Calculated properties

r2SCAN+U predicts that orthorhombic tin tungstate has a modulus of rigidity of 45 GPa and a Young modulus of 114 GPa. r2SCAN+rVV10 gives SnCd4Ge2SiAs8 (P1) a modulus of rigidity of 30 GPa and a Young modulus of 78 GPa.